CsLiTeCl6 (P312) | HSE06 | calculated Eg^dir: 3.954 eV
PtPd2 (P-3m1), +2% equibiaxial strain in (0001) | GGA-PBEsol | lowest zone-center optical phonon frequency (negative if imaginary): 87.94 cm^-1
LaTi2Ga2 (I4/mmm), in the unit cell of LaSc2Ga2 | PET-OMat-S (machine-learned potential) | lowest zone-center optical phonon frequency (negative if imaginary): 83.43 cm^-1
TiMo4AlC2 (P-6m2) | MACE-MPA-0 (machine-learned potential) (remark: without LO-TO splitting) | highest optical phonon frequency at Γ: 432 cm^-1